Computed values

Task: estimate the r2SCAN result for Ag₈P (space group I4/mmm).
Answer: D(E) averaged from about 0.4 eV below to about 0.4 eV above EF 0.280 states/eV per atom